Compound, Symmetry, System, Method, Remark, Net spin on the atom (in its Voronoi cell) [electrons]
4H-silicon carbide, -, "F on the C site, 4H polytype, charge 0, spin 1/2, on the quasi-cubic site of C, about Cs symmetry, nucleus: Si with 4 C at 1.88 to 1.89 Å, 2.87 Å from the atom with the most spin, mean of 2 alike", PBEsol on HSE06 geometries, -, 0.007
monoclinic HfO2, P21/c, "Mg on Hf's site, charge -1, spin 1/2, about C1 symmetry, nucleus: Hf with 7 O at 2.04 to 2.23 Å, 2.23 Å from the atom with the most spin", PBEsol on HSE06 geometries, this charge is never the stable one, -0.010
Si (silicon), -, "defect pair of Sn on a lattice site and a Fe interstitial defect, charge +1, spin 3/2, about C2v symmetry, nucleus: Fe with 9 Si at 2.42 to 2.79 Å and 1 Sn at 2.76 Å, part of the defect and with the most spin", DD-PBE0 on HSE06 geometries, -, 2.526
alpha-quartz SiO2, P3221, "Re on Si's site, charge -1, spin 2, about C2 symmetry, nucleus: Si with 4 O at 1.57 to 1.63 Å, 3.31 Å from the atom with the most spin, mean of 2 alike", r2SCAN on HSE06 geometries, the ground state is unsure, 0.016